DFT results

DFT-PBEsol gives GaBAs$_2$ (space group R3m) (remark: doubtful: it includes the strain energy of another functional's geometry) an E$_f$ of 0.06 eV atom⁻¹.
DFT-PBE predicts that Ni5S8 (space group C2/m) has an E$_f$ of -0.26 eV atom⁻¹.
PBE+SOC predicts that a sheet of HgSnS2 (remark: doubtful: it includes the strain energy of another functional's geometry) has an E$_f$ of -0.15 eV atom⁻¹.
DFT-PBEsol predicts that Hf3W3Ti2C4 (space group P3m1) has an E$_f$ of -0.24 eV atom⁻¹.
revPBE predicts that SrSc$_2$TiO$_6$ (strontium scandium titanium oxide) (space group R32) (remark: doubtful: it includes the strain energy of another functional's geometry) has an E$_f$ of -2.93 eV atom⁻¹.
PET-OMAD-S (machine-learned potential) predicts that In$_7$P$_5$As$_2$ (space group C2) (C2 ordering, 48% unlike pairs) has an E$_f$ of -0.20 eV atom⁻¹.
PET-OMat-S (machine-learned potential) predicts that Ti$_3$Nb$_3$Al$_2$C$_4$ (titanium niobium aluminum carbide) (space group P$\bar{3}$m1) has an E$_f$ of -0.70 eV atom⁻¹.
DFT-PBE predicts that intermetallic Sr$_2$Hg$_4$CdIn (space group R$\bar{3}$m) has an E$_f$ of -0.40 eV atom⁻¹.
MACE-MPA-0 (machine-learned potential) gives La3Au3As4 (space group I-43d) an E$_f$ of -0.93 eV atom⁻¹.
DFT-PBE gives eta2-AlCu (space group C2/m) (relaxed from C2/m) an E$_f$ of -0.22 eV atom⁻¹. Measurements on it find a formation enthalpy of -9.8 kcal/mol, or -0.212 eV/atom (298 K).
LAK gives sodium metabismuthate (space group R3c) (relaxed from the Cc phase) (remark: doubtful: it includes the strain energy of another functional's geometry) an E$_f$ of -1.29 eV atom⁻¹.
DFT-PBE gives ordered Ba$_{0.5}$Sr$_{0.5}$HfO$_3$ (space group Fm$\bar{3}$m) an E$_f$ of -3.39 eV atom⁻¹.
rVV10 predicts that SbB3N4 (space group Imm2) has an E$_f$ of -0.08 eV atom⁻¹.
DFT-PBEsol gives Sn$_3$As$_4$ (tin arsenide) (space group P6$_3$/m) an E$_f$ of 0.18 eV atom⁻¹.
PET-MAD-S 1.6 (machine-learned potential) predicts that ordered W$_{0.5}$Mo$_{0.5}$Te$_2$ (space group P$\bar{6}$m2) (remark: doubtful: it includes the strain energy of another functional's geometry) has an E$_f$ of -0.19 eV atom⁻¹.
DFT-PBEsol predicts that a free-standing 2D crystal of ordered W$_{0.5}$Mo$_{0.5}$Se$_2$ has an E$_f$ of -0.65 eV atom⁻¹.
DFT (r2SCAN) gives LiCdF3 (space group Pm-3m) an E$_f$ of -2.56 eV atom⁻¹.
PBE+D3 predicts that Si2GeSb4 (space group P21/m) (remark: doubtful: it includes the strain energy of another functional's geometry) has an E$_f$ of 0.39 eV atom⁻¹.
PET-MAD-S 1.6 (machine-learned potential) gives Hf$_2$Ta$_3$C$_5$ (hafnium tantalum carbide) (space group R$\bar{3}$m) an E$_f$ of -0.90 eV atom⁻¹.
DFT (r2SCAN) predicts that ordered W$_{0.5}$Mo$_{0.5}$O$_3$ (space group P4cc) has an E$_f$ of -2.20 eV atom⁻¹.
DFT-PBE gives MgHg$_5$S$_3$Se$_3$ (space group Pm) (remark: doubtful: it includes the strain energy of another functional's geometry) an E$_f$ of -0.37 eV atom⁻¹.
PET-MAD-S 1.6 (machine-learned potential) predicts that Sc4SeTe5 (space group Cm) (remark: doubtful: it includes the strain energy of another functional's geometry) has an E$_f$ of -1.32 eV atom⁻¹.
DFT-PBE predicts that intermetallic RuCo$_2$ (space group P$\bar{3}$m1) has an E$_f$ of 0.17 eV atom⁻¹.
rSCAN predicts that ordered PbHf$_{0.5}$Ti$_{0.5}$O$_3$ (space group R3m) has an E$_f$ of -2.74 eV atom⁻¹.